Crystal & Symmetry & Case & Method & Harmonic average of the effective mass of holes over crystal directions [m₀] \\
\hline
orthorhombic Ge$_3$TiO$_8$ & Immm & on the lattice of Ge3SiO8 & PBEsol & 1.341 \\
germanium monoselenide & - & sheet, +0.75% biaxial strain in its plane & r2SCAN+rVV10 & 0.198 \\